At the Boltzmann equation in r2SCAN level, monoclinic AuAg4Li3Si4P8 (space group P2, no. 3) (temperature: 300) shows an average phonon broadening relative to mode frequency at 300 K from the BTE with the r2SCAN functional of 9.40 %.